Simulation summary

Task: estimate the PBEsol+D3(BJ) result for tetragonal Ca2CuGaSe4 (I-42m).
Answer: formation energy -1.0 eV per atom

Task: estimate the SevenNet-l3i5 (machine-learned potential) result for Cs3CuS (P63/mmc) (remark: doubtful: it relaxed to a cell whose proportions differ from the given one's by over 8%).
Answer: formation energy -0.2 eV per atom

Task: estimate the PET-OMat-S (machine-learned potential) result for trigonal ReS2Se2W (P3m1) (remark: doubtful: it includes the strain energy of another functional's geometry).
Answer: formation energy -0.4 eV per atom

Task: estimate the DFT (PBE) result for orthorhombic CNbSiTa (Pmm2).
Answer: formation energy -0.2 eV per atom

Q: What does SevenNet-0 (machine-learned potential) give for tetragonal Hf2Mg3O9Zr (P4/mmm)?
A: The formation energy is -2.6 eV per atom.

Q: What does DFT (PBEsol) give for a 2D sheet of cadmium dichloride?
A: The formation energy is -1.1 eV per atom.

Q: What does optB86b-vdW give for rhombohedral Al3As3In2P2 (R3m) (remark: doubtful: it includes the strain energy of another functional's geometry)?
A: The formation energy is -0.4 eV per atom.

Task: estimate the DFT (r2SCAN) result for orthorhombic Ca2O5Sc2 (Ima2).
Answer: formation energy -3.5 eV per atom

Q: What does DFT (PBE) give for orthorhombic copper(II) metasilicate (Ibam)?
A: The formation energy is -1.8 eV per atom.

Task: estimate the DFT (PBE) result for orthorhombic titanium orthosilicate (Pmn21).
Answer: formation energy -2.8 eV per atom

Task: estimate the DFT (PBE) result for tetragonal BaHf2O6Sn (P4/mmm) (remark: doubtful: it includes the strain energy of another functional's geometry).
Answer: formation energy -3.0 eV per atom

Q: What does DFT (r2SCAN) give for tetragonal Ga3LuTe4 (I422)?
A: The formation energy is -0.4 eV per atom.

Task: estimate the rev-vdW-DF2 result for hexagonal NbSe2Te2Y (P-6m2).
Answer: formation energy -0.8 eV per atom

Task: estimate the PET-OMAD-S (machine-learned potential) result for hexagonal Al3Nb2Ti3 (P63/mcm).
Answer: formation energy -0.2 eV per atom

Task: estimate the DFT (PBEsol) result for AgCuPtSn (F-43m).
Answer: formation energy -0.1 eV per atom

Q: What does MACE-MPA-0 (machine-learned potential) give for Li4BaMgSi2 (Pmm2) (remark: doubtful: it relaxed to a cell whose proportions differ from the given one's by over 8%)?
A: The formation energy is -0.2 eV per atom.